Au-Cu compound AuCu₅, slab model of the (001) surface, about 13 Å thick ({111} on the underlying cubic axes), with Ni for the outermost Cu by DFT-r2SCAN -> DOS near E_F (about ±0.2 eV) 0.656 states/eV per atom, spin polarization around the Fermi energy -57.22 %, largest on-site spin moment 0.930 Bohr magnetons
In4S5Se (C2), Cd substituting for In (site 2 of 2), 1 in 16 by DFT-r2SCAN -> net magnetic moment of the simulation cell (spin only) 1 Bohr magnetons, largest on-site spin moment 0.137 Bohr magnetons